Computed values

When ordered In0.2Ga0.4Al0.4As in R3m is calculated with PET-OMat-S (machine-learned potential) (remark: without LO-TO splitting), the highest-frequency Γ mode without LO–TO splitting is 356 cm^-1.